Simulation summary

## Mn2F5 [Cmmm, No. 65]
r2SCAN+U results
magnetic moment: 0.00 μB per atom

## BeSi(AsO4)2 [P-4, No. 81]
HSE06 hybrid DFT results
computed min. direct gap: 6.31 eV

## YScTi2Fe6Al2 [Pm]
r2SCAN meta-GGA results
modulus of elasticity in shear: 63 GPa
elastic modulus: 159 GPa

## La2CuAlO6 [R32]
r2SCAN+U results
magnetic moment: 0.00 μB per atom